{"compound": "Ti2InO", "space_group": "P63/mmc", "system": "spin-orbit: if heavy", "method": "linear response in r2SCAN", "electron-phonon coupling λ": 1.14}
{"compound": "Ni5Be4Si4", "space_group": "P-43m", "method": "linear response in r2SCAN", "electron-phonon coupling λ": 0.71}
{"compound": "ZrNbN", "space_group": "P4/nmm", "system": "spin-orbit: if heavy", "method": "linear response in r2SCAN", "electron-phonon coupling λ": 0.80}
{"compound": "Nd3Th", "space_group": "#221", "method": "linear response in r2SCAN", "electron-phonon coupling λ": 1.20}
{"compound": "ScZrTc4", "space_group": "#186", "method": "linear response in PBEsol", "electron-phonon coupling λ": 1.04}
{"compound": "Cu3Au-type Zr3In", "method": "linear response in r2SCAN", "electron-phonon coupling λ": 0.43}
{"compound": "CsSi2", "space_group": "#164", "system": "spin-orbit: if heavy", "method": "linear response in r2SCAN", "electron-phonon coupling λ": 0.51}
{"compound": "YB", "space_group": "Cmcm", "system": "spin-orbit: if heavy", "method": "linear response in r2SCAN", "electron-phonon coupling λ": 0.43}
{"compound": "Nb2Ge", "space_group": "#64", "method": "linear response in r2SCAN", "electron-phonon coupling λ": 0.83}
{"compound": "MgCoB4", "space_group": "Cmmm", "system": "spin-orbit: if heavy", "method": "linear response in r2SCAN", "electron-phonon coupling λ": 0.20}
{"compound": "CaAl3", "space_group": "#166", "method": "linear response in PBEsol", "electron-phonon coupling λ": 0.47}
{"compound": "LaNi5Ge2", "space_group": "#71", "method": "linear response in r2SCAN", "electron-phonon coupling λ": 0.30}
{"compound": "NaLiC12", "space_group": "Immm", "system": "spin-orbit: if heavy", "method": "linear response in r2SCAN", "electron-phonon coupling λ": 0.41}